{"compound": "RuF* → Ru* + F* on O-precovered Ru(0001) (11.8 O/nm²)", "system": "simulation cell of 1.02 nm² in the surface plane", "method": "harmonic transition-state theory on optB88-vdW//rev-vdW-DF2", "remark": "the same calculation in rev-vdW-DF2 missed its lab check on clean surfaces' barriers; the products may have a lower form, or attract", "common logarithm of the rate constant of the back reaction in s⁻¹ per site, at 300 °C and unit coverages": 13.1}
{"compound": "the reaction cyclo[C(CCH)CHCHCHCHCH]* → cyclo[C(CCH)CCHCHCHCH]* + H* on Mo(110) precovered with 10.7 O per nm²", "system": "1.12 nm² cell", "method": "harmonic transition-state theory on RPBE//rev-vdW-DF2", "remark": "the layer rearranges into a higher form than its reference, and a lower one may exist; the layer rearranges into a lower form than its reference; the layer has a lower arrangement that the search missed", "common logarithm of the rate constant of the back reaction in s⁻¹ per site, at 300 °C and unit coverages": 4.7}
{"compound": "SiClI3* dissociation to SiClI2* + I* over the hexagonal MoSi2(10-11) surface with Si termination", "method": "harmonic transition-state theory on rev-vdW-DF2", "remark": "this method missed its lab check on barriers; the surface itself rearranges; the saddle has no imaginary mode on a rigid slab", "common logarithm of the rate constant of the back reaction in s⁻¹ per site, at 300 °C and unit coverages": -2.3}